Computed values

Crystal; Case; Method; Remark; Result
pristine p(2×2)-reconstructed Si(100) with buckled dimers; "C atom (in CH3; bonded to 3 H, and to Si of the surface) of reacted AlHMe2 (split into CH4Al (on Si) and CH3 (on Si)), at a coverage of 0.85/nm²"; r²SCAN+rVV10; other products may be lower; "C–H bond length 1.09 angstrom; distance from adsorbate C to the bonded surface Si atom 1.89 angstrom; Δz above the uppermost heavy atom of the adsorbate-free surface 1.4 angstrom"
bare (0001)-oriented ruthenium surface; "C atom (in C5H4; bonded to H and 2 C, and to Ru of the surface; C-C 1.47 to 1.48 Å, C-surface Ru 2.10 Å; one of 2 alike) of the adsorbed product of the step C5H5* → C5H4* + H* (earlier: Cp is adsorbed alone), at a coverage of 0.99/nm²"; r²SCAN+rVV10; the product may have lower forms; "C–H bond length 1.08 angstrom; Δz above the uppermost heavy atom of the adsorbate-free surface 2.0 angstrom"